Simulation summary

Crystal, System, Functional, Remark, Binding energy (positive if bound) relative to interstitial H 5.5 Å into the amorphous Al2O3 (Fermi level at the CBM of GaAs) [eV]
an O vacancy with added H near the interface of Al2O3 on Ga-terminated GaAs(001), "0.1 Å into the amorphous Al2O3 from interface 1, the upper cation-terminated (001) face of GaAs against Al2O3", r²SCAN, one site in one model; includes a wider rearrangement of the stack; a lower structure may be missing; not checked against measurements, 0.50